Simulation summary

At the rev-vdW-DF2 level, Zn incorporated on the Si sublattice (10-fold site) in W3Si4 (tungsten silicide) (space group I4/mmm) (doped with 12.5% zinc) shows a DOS within ~0.4 eV of E_F of 0.295 states/eV per atom. At the r2SCAN+D3(BJ)-ATM level, a (110)-oriented surface of Ti-Ta compound Ti8Ta (space group I4/mmm) (t_film = 6.1 Å) shows a surface formation energy of 1.97 J m-2. According to DFT-HSE06, Mn incorporated on the Mg sublattice (site 2 of 3) in Mg5Sb (magnesium antimonide) (space group Cmmm) (on 1 of 30 sublattice sites) (remark: doubtful: it includes the strain energy of another functional's geometry) has an energy of substitution of 0.23 eV. According to sX-LDA, AlGaTeSe4 (space group I-4) has a computed band gap of 1.98 eV. According to DFT-HSE06, SrHN(110) (space group I4mm) (t_film = 15.9 Å) has a surface formation energy of 0.19 J m-2. According to DD-RSH-CAM, Ti substituting for Cu in chalcopyrite CuAlS2 (space group I-42d) (1 in 8) (remark: doubtful: the moment doesn't fit the electron count, so bands are partly filled on this k-mesh) has a computed max. energy gap near E_F of 2.555 eV, a computed highest occupied to lowest unoccupied eigenvalue gap of 0.000 eV, a net magnetic moment of the simulation cell (spin only) of 2 μB and a highest spin magnetic moment among all atomic sites of 1.571 μB. As measured, undoped CuAlS2 (I-42d) has a band gap of 3.58 eV (single crystal, A exciton series limit, low temperature, exciton reflectivity). According to HISS, a (110)-oriented surface of V-Rh-Pt compound V2RhPt3 (space group Pmm2) (t_film = 4.4 Å) has a vacuum work function of 5.02 eV. According to DFT-HSE06, a (001)-oriented surface of FeCr2S4 (iron chromium sulfide) (space group C2/m) (t_film = 10.2 Å) has a DOS within ~0.2 eV of E_F of 0.141 states/eV per atom, a spin polarisation near the Fermi level of -37.20 % and a highest spin magnetic moment among all atomic sites of 3.351 μB.